Calculated properties

cubic TiV2Ir in #216
functional: vdW-DF-cx
volume per atom: 13.7 A^3/atom